Simulation summary

monoclinic VSnS3Se (P2_1/m), sheet, 2-layer | DFT (PBE) | net magnetization 0.1 μ_B/atom
β-MnO2(100), t_film = 4.5 Å | DFT (PBE) (remark: not the ground state) | net magnetization 1.0 μ_B/atom